At the RPBE at r2SCAN's lattice level, Si on Al's site next to a vacancy of Al in zinc-blende AlAs [F-43m] (charge -2, Cs symmetry) shows a mean Si–As distance over 4 neighbors of the defect Si atom in a 64-site cell with one k-point of 2.413 angstrom.